First-principles data

At the r2SCAN+rVV10 level, a free-standing cubic (P-43m) HfO2(111) slab with 4 cation layers (adsorbates: none, symmetry: constrained) (remark: not checked against measurements; keeps its phase only while its symmetry is held) shows a distance between cation planes 1 and 2, counting from the side with the higher vacuum potential of 2.871 Å, a distance between cation planes 2 and 3, counting from the side with the higher vacuum potential of 2.926 Å and a distance between cation planes 3 and 4, counting from the side with the higher vacuum potential of 2.869 Å. According to r2SCAN+rVV10, a free-standing (101) film of 8 cation layers cut from polar orthorhombic (Pca21) ZrO2 (polar axis c, with 1 × (3 O replaced by 2 N) on each face per 37 Å² cell, faces named by its polarization as cut) (remark: not checked against measurements; the film left that phase as it relaxed, and what it became depends on the search) has an out-of-plane distance between metal-ion layers 1 and 2, numbered from the positively poled face of 1.362 Å, an out-of-plane distance between metal-ion layers 2 and 3, numbered from the positively poled face of 2.100 Å, an out-of-plane distance between metal-ion layers 3 and 4, numbered from the positively poled face of 1.622 Å, an out-of-plane distance between metal-ion layers 4 and 5, numbered from the positively poled face of 2.040 Å, an out-of-plane distance between metal-ion layers 5 and 6, numbered from the positively poled face of 1.637 Å and an out-of-plane distance between metal-ion layers 6 and 7, numbered from the positively poled face of 2.088 Å.